Calculated properties

compound, case, method, remark, result
adsorbed CO2 → adsorbed CO + adsorbed O on θ-CuAl2(101) with Al/Cu termination, -, harmonic transition-state theory on r2SCAN+rVV10//rev-vdW-DF2, the same calculation in rev-vdW-DF2 missed its lab check on barriers; the surface itself rearranges, log₁₀ of the forward rate constant kf (s⁻¹) at 200 °C 5.8; log₁₀ of the forward rate constant kf (s⁻¹) at 300 °C 7.1; log₁₀ of the forward rate constant kf (s⁻¹) at 400 °C 8.1; log10 of the reverse reaction rate per site in s⁻¹ at unit coverages and 300 °C -1.2; log10 of the fraction of gas-phase collisions with the surface that lead to reaction at 300 °C -2.1
reaction Mo(N(CH3)2)4* → Mo(N(CH3)2)3* + N(CH3)2* on Mo(321) precovered with 7.2 C per nm², slab area 1.67 × 10⁻¹⁴ cm² per cell, harmonic transition-state theory on RPBE//rev-vdW-DF2, the surface itself rearranges; an adsorbed state may be short-lived, log₁₀ of the forward rate constant kf (s⁻¹) at 200 °C 13.0; log₁₀ of the forward rate constant kf (s⁻¹) at 300 °C 13.1; log₁₀ of the forward rate constant kf (s⁻¹) at 400 °C 13.1
formation of cyclo[CCCCHCH]* and H* from cyclo[CCCHCHCH]* on the Ti5Si3(0001) facet with Si/Ti termination, -, harmonic transition-state theory on optB88-vdW//rev-vdW-DF2, the same calculation in rev-vdW-DF2 missed its lab check on barriers; the program warned about an electronic state, log₁₀ of the forward rate constant kf (s⁻¹) at 200 °C -0.1; log₁₀ of the forward rate constant kf (s⁻¹) at 300 °C 2.2; log₁₀ of the forward rate constant kf (s⁻¹) at 400 °C 3.8; log10 of the reverse reaction rate per site in s⁻¹ at unit coverages and 300 °C -6.6
reaction Ni(dmap)2* → Ni(CH3N(CH3)CHCH(CH3)O)(dmap)* + H* on Ni/Si-terminated NiSi(111) precovered with 2.6 H per nm², "1.54 nm² cell, dmap: 1-dimethylamino-2-propoxide", harmonic transition-state theory on RPBE//rev-vdW-DF2, "may be too fast, as any rise to the separated fragments isn't counted; further bonds break past the saddle", "log₁₀ of the forward rate constant kf (s⁻¹) at 200 °C -8.5; log₁₀ of the forward rate constant kf (s⁻¹) at 300 °C -4.6; log₁₀ of the forward rate constant kf (s⁻¹) at 400 °C -1.8; log10 of the reactive sticking coefficient at 300 °C, neglecting site blocking by the layer -6.4"
the reaction Ir(EtCp)(chd)* → Ir(chd)* + (EtCp)* on Ir(211) precovered with 7.7 NH per nm², "1.82 nm² cell, chd: 1,3-cyclohexadiene", harmonic transition-state theory on RPBE//rev-vdW-DF2, "an adsorbate's ring lies on the surface, and has nearly left its metal; may be too fast, as any rise to the separated fragments isn't counted; the reactant is unbound in this method, so this means little", log₁₀ of the forward rate constant kf (s⁻¹) at 200 °C 9.4; log₁₀ of the forward rate constant kf (s⁻¹) at 300 °C 10.1; log₁₀ of the forward rate constant kf (s⁻¹) at 400 °C 10.6
reaction Ru(C2H5)Cp(CO)2* + O* → Ru(C2H4)Cp(CO)2* + OH* on Ru(0001) precovered with 5.0 O per nm², slab area 1.59 × 10⁻¹⁴ cm² per cell, harmonic transition-state theory on optB88-vdW//rev-vdW-DF2, "the same calculation in rev-vdW-DF2 missed its lab check on clean surfaces' barriers; may be too fast, as any rise to the separated fragments isn't counted", log10 of the forward reaction rate per site in s⁻¹ at unit coverages and 200 °C -5.3; log10 of the forward reaction rate per site in s⁻¹ at unit coverages and 300 °C -2.3; log10 of the forward reaction rate per site in s⁻¹ at unit coverages and 400 °C -0.2
the reaction Ta(NH2)I5* → Ta(NH)I5* + H* on N-terminated ε-TaN(10-11), -, harmonic transition-state theory on rev-vdW-DF2, "this method missed its lab check on barriers; only an estimate, as no saddle converged", log₁₀ of the forward rate constant kf (s⁻¹) at 200 °C 10.6; log₁₀ of the forward rate constant kf (s⁻¹) at 300 °C 10.9; log₁₀ of the forward rate constant kf (s⁻¹) at 400 °C 11.1
CCCC* dissociation to CCC* and C* over Si-terminated tetragonal WSi2 (112), -, harmonic transition-state theory on RPBE//rev-vdW-DF2, the surface itself rearranges, log₁₀ of the forward rate constant kf (s⁻¹) at 200 °C -0.7; log₁₀ of the forward rate constant kf (s⁻¹) at 300 °C 1.9; log₁₀ of the forward rate constant kf (s⁻¹) at 400 °C 3.7; log10 of the reverse reaction rate per site in s⁻¹ at unit coverages and 300 °C 2.2
the reaction SiH3CH3* → CH3* + SiH3* on Si-terminated CoSi2(111) precovered with 1.8 PF3 per nm², 1.12 nm² cell, harmonic transition-state theory on RPBE//rev-vdW-DF2, "the reactant is unbound in this method, so this means little", log₁₀ of the forward rate constant kf (s⁻¹) at 200 °C -8.3; log₁₀ of the forward rate constant kf (s⁻¹) at 300 °C -4.9; log₁₀ of the forward rate constant kf (s⁻¹) at 400 °C -2.4
decomposition of surface-bound CH3C(CH)NH2 to surface-bound CH3C(C)NH2 and hydrogen adatom on Pt(111), -, harmonic transition-state theory on optB88-vdW//rev-vdW-DF2, the same calculation in rev-vdW-DF2 missed its lab check on barriers, log₁₀ of the forward rate constant kf (s⁻¹) at 200 °C 10.0; log₁₀ of the forward rate constant kf (s⁻¹) at 300 °C 10.8; log₁₀ of the forward rate constant kf (s⁻¹) at 400 °C 11.4; log10 of the reverse reaction rate per site in s⁻¹ at unit coverages and 300 °C 5.0
reaction AlH(Cp)* → AlH* + (Cp)* on Al/Co-terminated CoAl(110), -, harmonic transition-state theory on r2SCAN+rVV10//rev-vdW-DF2, "the same calculation in rev-vdW-DF2 missed its lab check on barriers; an adsorbate's ring lies on the surface, and has nearly left its metal; the slab's lower magnetic state isn't used", log₁₀ of the forward rate constant kf (s⁻¹) at 200 °C 3.8; log₁₀ of the forward rate constant kf (s⁻¹) at 300 °C 5.5; log₁₀ of the forward rate constant kf (s⁻¹) at 400 °C 6.7
cyclo[C(CH3)(SiCl2)CHCHCHCH]* → cyclo[C(CH3)(SiCl)CHCHCHCH]* + Cl* on the Si-terminated HfSi(210) surface (b < c < a setting), -, harmonic transition-state theory on RPBE//rev-vdW-DF2, -, log₁₀ of the forward rate constant kf (s⁻¹) at 200 °C 13.0; log₁₀ of the forward rate constant kf (s⁻¹) at 300 °C 13.1; log₁₀ of the forward rate constant kf (s⁻¹) at 400 °C 13.1; log10 of the reverse reaction rate per site in s⁻¹ at unit coverages and 300 °C 3.9
the reaction CH3CCH* → CH3CC* + H* on Al-terminated NiAl(100), -, harmonic transition-state theory on r2SCAN+rVV10//rev-vdW-DF2, the same calculation in rev-vdW-DF2 missed its lab check on barriers, log₁₀ of the forward rate constant kf (s⁻¹) at 200 °C 1.9; log₁₀ of the forward rate constant kf (s⁻¹) at 300 °C 3.9; log₁₀ of the forward rate constant kf (s⁻¹) at 400 °C 5.3; log10 of the reverse reaction rate per site in s⁻¹ at unit coverages and 300 °C 5.5; log10 of the fraction of gas-phase collisions with the surface that lead to reaction at 300 °C 0.0
the reaction Al(CH3O)I2* → AlI2* + CH3O* on Al-terminated D023-ZrAl3(110), -, harmonic transition-state theory on r2SCAN+rVV10//rev-vdW-DF2, the same calculation in rev-vdW-DF2 missed its lab check on barriers, log₁₀ of the forward rate constant kf (s⁻¹) at 200 °C 4.2; log₁₀ of the forward rate constant kf (s⁻¹) at 300 °C 5.8; log₁₀ of the forward rate constant kf (s⁻¹) at 400 °C 6.8; log10 of the reverse reaction rate per site in s⁻¹ at unit coverages and 300 °C 7.9; log10 of the fraction of gas-phase collisions with the surface that lead to reaction at 300 °C 0.0
Ta(CH2)(CH3)2Cl2–H bond-breaking step Ta(CH3)3Cl2* → Ta(CH2)(CH3)2Cl2* + H* on Si-terminated TaSi2(10-12) with 6.5 CH3 nm⁻² preadsorbed, slab area 1.53 × 10⁻¹⁴ cm² per cell, harmonic transition-state theory on r2SCAN+rVV10//rev-vdW-DF2, "the same calculation in rev-vdW-DF2 missed its lab check on clean surfaces' barriers; the surface itself rearranges; the layer rearranges into a higher form than its reference, and a lower one may exist; a lower path, on which other bonds change too, may exist; may be too fast, as any rise to the separated fragments isn't counted", "log₁₀ of the forward rate constant kf (s⁻¹) at 200 °C -9.5; log₁₀ of the forward rate constant kf (s⁻¹) at 300 °C -6.4; log₁₀ of the forward rate constant kf (s⁻¹) at 400 °C -4.3; log10 of the reactive sticking coefficient at 300 °C, neglecting site blocking by the layer -19.0"
reaction Hf(N(CH3)2)2(NH3)* → Hf(HN(CH3)2)(N(CH3)2)(NH2)* on Hf/N-terminated HfN(100), -, harmonic transition-state theory on r2SCAN+rVV10//rev-vdW-DF2, the same calculation in rev-vdW-DF2 missed its lab check on barriers; further bonds break past the saddle, "log₁₀ of the forward rate constant kf (s⁻¹) at 200 °C 3.2; log₁₀ of the forward rate constant kf (s⁻¹) at 300 °C 4.8; log₁₀ of the forward rate constant kf (s⁻¹) at 400 °C 6.0; log10(k_−1/s⁻¹), reverse step, T = 300 °C 5.0"